Simulation summary

compound  symmetry  system  method  result
LaSnS<sub>3</sub>  Pnma, no. 62  -  DFT-r2SCAN  absorption cross section per particle volume (C<sub>abs</sub>/V) for a small sphere immersed in water, 400 to 700 nm 8.4 μm²/μm³; absorption cross section per particle volume (C<sub>abs</sub>/V) for a small sphere immersed in water, 700 to 1350 nm 4.8 μm²/μm³
TiSnAs  P4/nmm, no. 129  recoil-free γ-ray resonance absorption by tin-119  DFT-r2SCAN  chemical isomer shift of tin relative to SnO<sub>2</sub> or CaSnO<sub>3</sub> 2.66 mm/s; Sn Mössbauer ΔE<sub>Q</sub> 1.72 mm/s; principal EFG component V<sub>zz</sub> at the Sn site -20.7 ×10²¹ V/m²; (V<sub>xx</sub> − V<sub>yy</sub>)/V<sub>zz</sub> at the Sn site 0.00
Hf<sub>2</sub>MoCu  Fm-3m, no. 225  -  DFT-r2SCAN  unscreened Drude ħω_p 4.66 eV; lowest plasmon frequency 13.65 eV; −ε′/ε″ (633 nm) 0.28; solar-weighted absorptance of an optically thick sample 38 %; visible light transmission (VLT) through a 10 nm film 22 %; mean imaginary dielectric constant ε₂ due to interband transitions at wavelengths of 800 to 2500 nm 49
RbKTeO4  Ama2  -  DFT-r2SCAN  CBM effective mass 0.66 m0